Simulation summary

Compound & Symmetry & System & Method & Remark & Result \\
\hline
monoclinic ZrO2 & P21/c & Sc on Zr's site next to Sc on Zr's site, charge -1, spin 1/2, about C1 symmetry, nucleus: O with 3 Zr at 2.05 to 2.20 Å, 2.72 Å from the atom with the most spin & PBEsol on HSE06 geometries & this charge is never the stable one & ¹⁷O isotropic hyperfine coupling constant -6.95 MHz; A$_{dip}$(¹⁷O) (A∥ = A$_{iso}$ + 2A_dip) -11.9 MHz; nuclear quadrupole coupling constant of ¹⁷O -1.50 MHz; Voronoi atomic spin population ρ 0.076 electrons \\
zinc-blende gallium monoarsenide & F-43m, cubic & V$_{\mathrm{Ga}}$-Si$_{\mathrm{Ga}}$ associate, charge 0, spin 1, about C1 symmetry, nucleus: Si with 4 As at 2.36 to 2.40 Å, part of the defect, 6.11 Å from the atom with the most spin & DFT-HSE06 & the ground state is unsure; the isotropic part lacks core polarization & Si-29 contact hyperfine constant -0.98 MHz; ²⁹Si anisotropic hyperfine parameter b (with A∥ = a + 2b) -0.53 MHz \\
Si(100)-2×1 with each dimer capped by one NH$_{2}$ and one H and all NH$_{2}$ aligned along one side of the row & - & etch step (*Si)2(*SiH)Si(NH2) + HBr(g) → (*Si)2(*SiH)SiBr + NH3(g) (HBr replacing NH2), supercell cross-section 1.18 nm² & HSE06-D3(BJ)//r2SCAN+rVV10 & not checked against measurements & reaction energy from separated reactants to separated products -0.88 eV; ΔE$_{rxn}$ from isolated reactants to adsorbed products (before desorption) -1.12 eV; E$_{des}$ of the gaseous product 0.24 eV \\
bare Cu(110) & - & ordered monolayer of the thiol C8H18S (R-SH → RS* + ½ H2, R = octyl), 3.72 molecules per nm², 1 per cell & rev-vdW-DF2 & this kind of calculation missed its lab check; without the metal adatoms that real thiolates bind; such changes were mostly too negative; a thicker slab binds a little more weakly & work-function modification Δϕ due to the coating -0.67 eV \\
SiH$_{3}$CH$_{3}$ adsorbed on Si-terminated NbSi$_{2}$(10-12) precovered with 6.5 Br per nm² & - & cell cross-section 1.53 nm^2 & rev-vdW-DF2 & the surface itself rearranges; an adsorbed state may be short-lived & net Bader charge of the adsorbate -0.01 e; change in work function due to adsorption 0.01 eV; highest harmonic vibrational frequency of the adsorbate 3024 cm^-1 \\
aqueous cleavage of the Sn-O bond of Sn(OH)3-OZn(OH)(H2O)2 (a cluster model of an oxide of In, Ga, Zn or Sn, such as IGZO or ITO) by oxalic acid & - & microsolvated by 3 extra waters, 1 mol/L etchant, metal binds the entering ligand first & LC-ωPBE-D3(BJ)/SMD//B3LYP-D4 & this method missed its lab check; includes the metal's uptake of water; the metal may hold too few waters; forms with a further bridge, which can be much lower, were left out & reactant-complex free energy at 25 °C, referenced to the free reactants -126.0 kJ/mol; first transition-state free energy referenced to the reactants at infinite separation (tin–oxygen bond formation, 25 °C) -116.5 kJ/mol; free-energy difference at 25 °C (first intermediate, with the bond intact and a non-water entering group attached to the metal, minus separated reactants) -145.1 kJ/mol; ΔG of TS2 vs. separated reactants (Sn–O formation, 25 °C) -123.6 kJ/mol; Gibbs free energy change at 25 °C from the separated reactants to the second intermediate, with the bond intact and a new non-water ligand on the metal center -187.9 kJ/mol; Gibbs energy of the third transition state relative to the separated reactants (Sn-O forms, Sn-O breaks and H transfer, 25 °C) -101.9 kJ/mol \\
zinc-blende gallium monophosphide & - & Zn$_{\mathrm{Ga}}$-O$_{\mathrm{P}}$ associate, charge 0, atom: Zn with 3 P at 2.29 Å, part of the defect & r2SCAN ΔSCF & such values missed their lab check, which had only other elements; one k-point can split like atoms by about 0.3 eV & ΔE$_{B}$(Zn 2p) relative to Zn_Ga (q = -1) 0.92 eV; Zn 2p BE shift due to initial-state effects, relative to the Zn-on-Ga defect at q = -1 0.71 eV; final-state contribution to the Zn 2p core-level shift relative to Zn on the Ga site in charge state -1 0.21 eV \\
amorphous SiO$_{2}$ network averaging 1/6 OH group per Si atom (model stoichiometry Si$_{36}$O$_{75}$H$_{6}$) & - & reaction Si-O + CH3OH → Si-OCH3 + H-O of one molecule with one Si-O bond, one 1.61 Å bond taken as typical, in a 156° Si–O–Si linkage with 4 O on the attacked Si and 2 Si on the leaving-group O, once the product has formed & r2SCAN+rVV10 & the glass is a bond-switching model & net atomic charge on the attacked Si (Bader) 3.26 e; Bader charge on the leaving O atom -1.48 e; q$_{Bader}$(O of the molecule) -1.41 e; Bader charge on the transferred H atom 0.67 e \\
(2×1) reconstruction of clean Ge(001) & - & band of the antisymmetric B-H stretch of BH2 bonded to two Ge (one mode per cell) at the reacting site after the step BH3(g) → BH2* + H* (at the two atoms of one dimer (bare Ge and bare Ge)), supercell cross-section 2.6 nm² & r2SCAN+rVV10 & other bonds also changed, which the equation doesn't show; the product may have lower forms & ω$_{harm}$ 2577 cm^-1; anharmonic vibrational frequency in the Morse approximation 2472 cm^-1; harmonic band position after H → D exchange 1927 cm^-1 \\
cubic indium monophosphide & F-43m, cubic & S$_{\mathrm{P}}$-N$_{\mathrm{P}}$ associate, charge +1, Cs symmetry, local vibrational mode: the 2nd highest of 3 & HSE06 at r2SCAN's lattice & - & harmonic vibrational frequency (64-site supercell, single k-point) 440 cm^-1 \\
gaseous NbCl5(OH2) & - & name: aquapentachloroniobium & G0W0@ωB97X-D3(BJ)//ωB97X-D3(BJ) & not checked against measurements & E$_{B}$ of occupied level 13 (numbered from the HOMO, degenerate levels grouped) 17.3 eV; E$_{B}$ of occupied level 14 (numbered from the HOMO, degenerate levels grouped) 20.9 eV; E$_{B}$ of occupied level 15 (numbered from the HOMO, degenerate levels grouped) 24.6 eV; E$_{B}$ of occupied level 16 (numbered from the HOMO, degenerate levels grouped) 25.3 eV; E$_{B}$ of occupied level 17 (numbered from the HOMO, degenerate levels grouped) 34.4 eV \\
cobalt monoaluminide & Pm-3m, cubic & shear plane (001), shear direction [100], remaining stresses zero & DFT-r2SCAN & run without spin, though a magnetic state lies lower at the highest stress & effective elastic constant of the slowest sound wave at shear strain γ = 24.5% 20.1 GPa \\